{"compound": "α-cristobalite SiO2(101) with a single-silanol density of 4.9 nm⁻²", "system": "reaction Ga-O-H* + AlMe3 → Ga-O-AlMe2* + CH4 (next cycle's ligand exchange; following O-H* + GaMe3 → O-GaMe2* + CH4 and then O-GaMe2* + H2O → O-GaMe(OH)* + CH4 and then O-GaMe(OH)* + H2O → O-Ga(OH)2* + CH4; the grafted Ga is bonded to one O and one OH of the surface), simulation cell of area 1.63 nm²", "method": "HSE06-D3(BJ)//r2SCAN+rVV10", "remark": "the starting surface has a lower form", "calculated gap of the thin slab with its surface states (before the step) [eV]": 7.13, "highest occupied level of the slab (before the step, relative to vacuum) [eV]": -8.66, "lowest unoccupied level of the slab (before the step, relative to vacuum) [eV]": -1.53, "calculated gap of the thin slab with its surface states (at the transition state) [eV]": 5.87, "calculated gap of the thin slab with its surface states (after the step, with any gaseous product gone) [eV]": 5.64, "highest occupied level of the slab (after the step, with any gaseous product gone, relative to vacuum) [eV]": -7.17}
{"compound": "loss of one H atom from adsorbed SiHCl3 to the Si/Ti-terminated Ti5Si3(0001) surface, leaving SiCl3* and H*", "method": "harmonic transition-state theory on RPBE//rev-vdW-DF2", "remark": "the program warned about an electronic state; it probably has a faster way to split", "log10 of the forward rate constant in s⁻¹ (200 °C)": 9.2, "log10 of the forward rate constant in s⁻¹ (300 °C)": 9.8, "log10 of the forward rate constant in s⁻¹ (400 °C)": 10.2, "log10 of the backward rate constant in s⁻¹ (300 °C, per site at unit coverages)": -0.9, "log10 of the reaction probability per collision from the gas (300 °C)": 0.0}
{"compound": "wurtzite-structured ZnO(10-10) with no adsorbates", "system": "reaction SiH(NMe2)3 → SiH(NMe2)2* + NMe2* (dissociative adsorption), surface supercell of 1.34 nm²", "method": "RPBE//r2SCAN+rVV10", "remark": "r2SCAN+rVV10 missed its lab check on barriers; a lower path may exist; crowded by its periodic images; the saddle may be that of another motion", "activation barrier (from the adsorbed state) [eV]": 0.12, "transition-state energy (relative to the separated reactants) [eV]": 0.16, "reverse barrier [eV]": 0.05, "overall barrier (largest rise from any state to a later one) [eV]": 0.16}
{"compound": "gaseous Ti(SiH3)(NMe2)3", "system": "name: tris(dimethylamido)(silyl)titanium", "method": "ωB97M-V//ωB97X-D3(BJ)", "change in the cation's energy on relaxing from the neutral's geometry (the cation is rearranged) [eV]": -2.24}
{"compound": "perovskite-type BaTiO3 in which lead replaces 6 of the barium atoms in 8 formula units", "system": "stress-free crystal modeled by one SQS with P4mm symmetry, pseudocubic lattice constants a ≤ b ≤ c", "method": "r2SCAN+rVV10", "remark": "not checked against measurements; includes local shifts around the defects", "mean polar displacement of Ti along a [Å]": 0.000, "mean polar displacement of Ti along b [Å]": 0.000, "mean polar displacement of Ti along c [Å]": 0.291}
{"compound": "alpha-Al2O3", "system": "Co(i), charge +2, spin 3/2, about Ci symmetry, nucleus: Co with 6 O at 1.98 to 1.99 Å and 2 Al at 2.25 Å, part of the defect and with the most spin", "method": "HSE06", "net spin on the atom (in its Voronoi cell) [electrons]": 2.607, "net s spin on the atom (in its PAW sphere) [electrons]": 0.001, "net p spin on the atom (in its PAW sphere) [electrons]": 0.007, "net d spin on the atom (in its PAW sphere) [electrons]": 2.584}
{"compound": "a regular Si-O bond near the interface of HfO2/SiO2 on Si(110)", "system": "1.0 Å into the amorphous SiO2 from interface 1, the upper (110) face of Si against SiO2, total charge 0, reaction: among the atoms of Si-O + HF, a step that breaks O-H and F-H and forms O-H, Si-F, O-Hf and Si-F", "method": "HISS", "remark": "one path at one site in one model; a more direct path may be much lower; an end point may not be fully relaxed; not checked against measurements", "energy of the transition state relative to the neutral site alone and HF in the gas [eV]": 0.99}
{"compound": "amorphous InGaZnO_x (In/Ga/Zn molar ratio 1/2/1)", "system": "O atom (of a hydroxyl; neighbours Ga at 1.90 Å (which has 4 O), Ga at 1.95 Å (5 O); H at 0.967 Å; 0.97 Å from the defect) at interstitial H (charge +1; as a hydroxyl; nearest metals Ga at 2.4 Å, Ga at 2.5 Å, Zn at 2.9 Å, In at 3.1 Å and Ga at 3.2 Å)", "method": "r2SCAN with half a core hole", "remark": "such values missed their lab check; a learned potential made the glass", "shift of the onset of the O K-edge absorption (relative to the same atom without the defect) [eV]": 2.29, "shift of the centroid of the O K-edge absorption (relative to the same atom without the defect) [eV]": 1.49}
{"compound": "amorphous In-Zn oxide (In:Zn = 5:1)", "system": "H atom (of a hydroxyl; nearest O at 0.973 and 2.26 Å; its O has Zn at 2.25 Å (which has 4 O), In at 2.25 Å (4 O), In at 2.40 Å (6 O)) at interstitial H (charge -1; as a hydroxyl; nearest metals Zn at 2.5 Å, Zn at 2.7 Å, In at 2.8 Å, In at 2.8 Å and In at 2.9 Å)", "method": "HSE06 on r2SCAN geometries", "remark": "such values missed their lab check, which had only other elements; a learned potential made the glass; it may ionize in a larger cell; metals trap two of the electrons, and in HSE06 such forms are almost never as stable as charge +1", "quadrupole coupling C_Q of ²H [MHz]": 0.285, "field-gradient asymmetry η": 0.03}
{"compound": "amorphous InGaZnO_x (In/Ga/Zn molar ratio 10/1/1)", "system": "In atom (with a share of the trapped electrons; neighbours O at 2.14, 2.24, 2.24, 2.32 and 2.35 Å; nearest metal In at 2.93 Å; 2.67 Å from the defect) at interstitial H (charge -1; as a hydroxyl; nearest metals In at 2.5 Å, In at 2.7 Å, In at 2.8 Å, Ga at 2.8 Å and Ga at 2.9 Å)", "method": "LAK ΔSCF on r2SCAN geometries", "remark": "not checked against measurements; a learned potential made the glass; it may ionize in a larger cell; metals trap two of the electrons, and in HSE06 such forms are almost never as stable as charge +1; without the cell's charged background, about 0.2 eV higher per unit of positive charge", "core-level In 3d binding-energy shift (relative to its element's mean in the defect-free film) [eV]": -0.53}
{"compound": "gas-phase reaction Ru(dmpd)2 + C6H5OH → Ru(OC6H5)(dmpd) + Hdmpd", "system": "second reactant: a molecular model of a phenolic hydroxyl; surface modeled: an oxidised carbon mask, or a resist; Hdmpd: 2,4-dimethyl-1,3-pentadiene, dmpd: 2,4-dimethylpentadienyl", "method": "PBE0-D3(BJ)//ωB97X-D3(BJ)", "remark": "not checked against measurements", "reaction enthalpy at 298 K [kJ/mol]": 125.8}
{"compound": "N2O adsorbed on Mo(110) precovered with 1.7 C6H6 per nm²", "system": "1.75 nm² cell", "method": "RPBE//rev-vdW-DF2", "remark": "the same calculation in rev-vdW-DF2 missed its lab check on clean surfaces; an adsorbed state may be short-lived; it may split as it lands", "adsorption energy (negative if bound) [eV]": -1.73}
{"compound": "BiSbTe3", "space_group": "P2/m", "system": "Pt on Bi's site, an ordered alloy", "method": "r2SCAN+rVV10 with HSE06 band edges", "remark": "an unsure finite-size correction; spin-orbit coupling matters here, and is left out; less sure for a partly filled d or f shell; a charge may not be stable; this method missed its lab check", "transition level above valence band (+1/0) [eV]": 0.36, "transition level below conduction band (+1/0) [eV]": 0.24, "transition level above valence band (0/-1) [eV]": 0.44, "transition level below conduction band (0/-1) [eV]": 0.17}
{"compound": "the third transition state in the aqueous cleavage of the Si-O bond of Si-OH at a corner of the cage Si4O6, whose other corners bear H (a cluster model of SiO2) by water (helped by H3PO4)", "system": "3 further explicit waters, etchant at 1 mol/L, associative path; at this point: 2 H transfers", "method": "ωB97M-V/SMD//B3LYP-D4", "Si-O Wiberg bond order (bond to the leaving group)": 0.51, "intrinsic atomic orbital charge on the central Si [e]": 1.87, "intrinsic atomic orbital charge on the leaving O [e]": -0.78}
{"compound": "bare GaN(10-10)", "system": "O atom (bonded to C, and to Ga of the surface) of intact adsorbed Mo(CO)6, coverage 1.01 per nm²", "method": "HSE06 ΔSCF on r2SCAN+rVV10 geometries", "remark": "not checked against measurements", "core-level O 1s binding-energy shift (relative to O bonded to C in gaseous hexacarbonylmolybdenum) [eV]": -2.98}
{"compound": "I transfer to the surface (AlI3* → AlI2* + I*) on the Al-terminated Al3Ti(110) slab with a preadsorbed F layer of 15.0 atoms nm⁻²", "system": "A = 1.4 nm²", "method": "optB88-vdW//rev-vdW-DF2", "remark": "the same calculation in rev-vdW-DF2 missed its lab check on clean surfaces' barriers; the layer has a lower arrangement that the search missed; the surface itself rearranges; the layer rearranges into a higher form than its reference, and a lower one may exist; may include a further rebuilding of the surface; any barrier to entering the layer is left out; only an estimate, as no saddle converged", "energy of the transition state relative to the gas-phase reactant [eV]": -0.02}